First-principles data

According to DFT-r2SCAN, W<sub>2</sub>Ni<sub>3</sub>Si Laves phase (remark: the magnetic order is undecided) has a maximum on-site magnetic moment of 0.46 Bohr magnetons, a spontaneous magnetization of 0.25 T, a spin polarization ratio at the Fermi energy (absolute value) of 14 % and a magnetic energy difference ΔE = E<sub>other</sub> − E<sub>FM</sub> (lowest-energy other order) of 0.0 meV per magnetic atom.
According to DFT-r2SCAN, Mn3Ir5 (Cmmm) has a maximum on-site magnetic moment of 3.52 Bohr magnetons, a spontaneous magnetization of 0.22 T, a spin polarization ratio at the Fermi energy (absolute value) of 49 % and a magnetic energy difference ΔE = E<sub>other</sub> − E<sub>FM</sub> (lowest-energy other order) of -201 meV per magnetic atom.
At the r²SCAN+U level, tetragonal Cu<sub>32</sub>Hg<sub>15</sub>SnO<sub>64</sub> (#82) (remark: the magnetic order is undecided) shows a maximum on-site magnetic moment of 0.09 Bohr magnetons, a spontaneous magnetization of 0.01 T and a spin polarization ratio at the Fermi energy (absolute value) of 8 %.
According to r²SCAN+rVV10, orthorhombic Ni<sub>8</sub>Zn (#71) has a maximum on-site magnetic moment of 0.76 Bohr magnetons, a spontaneous magnetization of 0.62 T, a spin polarization ratio at the Fermi energy (absolute value) of 67 % and a magnetic energy difference ΔE = E<sub>other</sub> − E<sub>FM</sub> (lowest-energy other order) of 42 meV per magnetic atom.
At the DFT-r2SCAN level, FeCo3Ni3 (R3) shows a maximum on-site magnetic moment of 3.00 Bohr magnetons, a spontaneous magnetization of 1.58 T, a spin polarization ratio at the Fermi energy (absolute value) of 66 % and a magnetic energy difference ΔE = E<sub>other</sub> − E<sub>FM</sub> (lowest-energy other order) of 118 meV per magnetic atom.
According to r²SCAN+U, trigonal Ca<sub>2</sub>VO<sub>3</sub> (#164) has a maximum on-site magnetic moment of 2.22 Bohr magnetons, a spontaneous magnetization of 0.00 T and a magnetic energy difference ΔE = E<sub>other</sub> − E<sub>FM</sub> (lowest-energy other order) of -101 meV per magnetic atom.
According to DFT-r2SCAN, Ce2(CN2)NCl (Cmmm) (remark: the magnetic order is undecided) has a maximum on-site magnetic moment of 0.91 Bohr magnetons and a spontaneous magnetization of 0.19 T.
At the DFT-r2SCAN level, triclinic CaAg<sub>24</sub>Mg<sub>7</sub>F<sub>48</sub> (#2) (remark: the magnetic order is undecided) shows a maximum on-site magnetic moment of 0.55 Bohr magnetons, a spontaneous magnetization of 0.09 T and a magnetic energy difference ΔE = E<sub>other</sub> − E<sub>FM</sub> (lowest-energy other order) of 0.0 meV per magnetic atom.
At the r²SCAN+U level, Sr15Cu8GaIr8O48 (P1) (remark: the magnetic order is undecided) shows a maximum on-site magnetic moment of 1.11 Bohr magnetons, a spontaneous magnetization of 0.00 T and a magnetic energy difference ΔE = E<sub>other</sub> − E<sub>FM</sub> (lowest-energy other order) of -21 meV per magnetic atom.
According to DFT-r2SCAN, orthorhombic MnFe<sub>5</sub>Al<sub>6</sub> (#65) has a maximum on-site magnetic moment of 3.03 Bohr magnetons, a spontaneous magnetization of 0.04 T, a spin polarization ratio at the Fermi energy (absolute value) of 5 % and a magnetic energy difference ΔE = E<sub>other</sub> − E<sub>FM</sub> (lowest-energy other order) of -95 meV per magnetic atom.
At the r²SCAN+rVV10 level, monoclinic PdIn<sub>7</sub>As<sub>8</sub>S<sub>32</sub> (#5) (remark: the magnetic order is undecided) shows a maximum on-site magnetic moment of 0.33 Bohr magnetons, a spontaneous magnetization of 0.01 T and a magnetic energy difference ΔE = E<sub>other</sub> − E<sub>FM</sub> (lowest-energy other order) of 0.0 meV per magnetic atom.
At the DFT-r2SCAN level, hexagonal ZrCo<sub>3</sub>B<sub>2</sub> (#191) shows a maximum on-site magnetic moment of 0.06 Bohr magnetons, a spontaneous magnetization of 0.03 T and a spin polarization ratio at the Fermi energy (absolute value) of 16 %.